Computed values

compound, space group, case, theory, remark, result
Na2Al2S3Se, C2, -, MACE-MPA-0+D3(BJ) (machine-learned potential), -, lowest Γ-point phonon frequency excluding acoustic modes (imaginary reported as negative) 81.42 cm^-1
SrAsH, #11, -, DFT (PBEsol), -, formation energy from the elements -0.73 eV per atom
CdAlGaSe3Te, #1, +3% isotropic strain within the (100) plane, PBEsol+D3(BJ), -, calculated direct band gap 1.410 eV
MgAlInS4, #16, -, DFT (PBEsol), -, cell volume per atom 23.1 Å³ per atom
Ni2Sn, #59, -, DFT (PBEsol), -, DOS within ~0.2 eV of E_F 0.484 states/eV per atom; intraband plasma frequency ω_p (isotropic average) 4.091 eV; direction-averaged ρλ 13.95 10⁻¹⁶ Ω m²
BaCuInSi2, #119, -, HISS, -, calculated band gap 0.00 eV
MgZnK2F6, #225, -, vdW-DF3-opt1, -, formation energy from the elements -3.08 eV per atom
Mg2Mn2S3Se, #160, -, r²SCAN+rVV10, not the ground state, calculated band gap 1.20 eV
Ru2RhAl3, #123, -, r2SCAN meta-GGA, -, lowest Γ-point phonon frequency excluding acoustic modes (imaginary reported as negative) 123.6 cm^-1
CoIrPt8, #83, -, OFR2, -, net magnetic moment μ 0.33 μB per atom
PH2F3, #63, P = 1.5 GPa, rVV10, -, calculated direct band gap 6.177 eV
CsRbThBaS4, #10, -, HSE06 hybrid DFT, -, calculated band gap 3.12 eV